Simulation summary

At the HISS level, orthorhombic Al2TaAsO8 (Cmmm) shows a transverse elastic wave velocity in the polycrystal of 4.927 km s⁻¹ and a θD^el of 770.5 K.
According to DFT-r2SCAN, tetragonal In7NP6 (I-4m2) has a cell volume per atom of 24 Å³ per atom.
According to HSE06+BSE, LiGaSSe (I212121) (-1% biaxial strain in the (010) plane) has a n(589 nm) with excitonic effects of 2.571.
At the DFT-PBEsol level, tetragonal PrRhSi (P4/nmm) shows an E_f of -0.9 eV/atom.
At the RPA@PBEsol level, cubic Ni2CoGa (F-43m) (remark: doubtful: it includes the strain energy of another functional's geometry) shows an E_f of -0.2 eV/atom.
At the TASK level, MgY2HfO6 (R-3) shows a calculated min. direct gap of 6.437 eV.
At the DFT (LDA) level, tetragonal Bi2OS2 (P4/nmm) (biaxially strained by +3% in the (110) plane) shows a cell volume per atom of 22 Å³ per atom.
According to HISS+SOC, cubic Sc3GaN (Pm-3m) has a cell volume per atom of 17 Å³ per atom.
At the DFT-HSE06 level, tetragonal Ti2NbSi2 (P4/mbm) (uniaxially strained by -1.5% along [110]) shows a D(E) averaged from about 0.2 eV below to about 0.2 eV above EF of 0.343 states/eV per atom, a strain-induced change in total energy of 3.191 meV per atom and a uniaxial tensile stress (negative in compression) of -4.413 GPa.
According to r2SCAN+rVV10, AgCuCdGeS4 (I-4) has an E_f of -0.5 eV/atom.
According to DFT-PBEsol, trigonal ordered CuGa0.5Al0.5O2 (P-3m1) (under 8 GPa) has a cell volume per atom of 10 Å³ per atom.
At the DFT-r2SCAN level, monoclinic ordered Sr0.5Ca0.5GeSe2 (P2/m) ((001)-plane biaxial strain: +2.4%, cell clamped out of plane) shows a lowest q = 0 optical phonon frequency ν_opt (minus sign if imaginary) of -77.81 cm-1, an ε∞ (isotropic average) of 9.129 and a long-wavelength index of refraction (isotropic average) of 3.021.